Calculated properties

an extra Hf atom in hydrogenated amorphous silicon nitride (SiN:H) with 20% H (charge +2, mean over cells' lowest sites) was studied in r2SCAN meta-GGA (remark: this method missed its lab check; the glass is a bond-switching model), where its distance from Hf to its nearest atom equals 1.93 Å.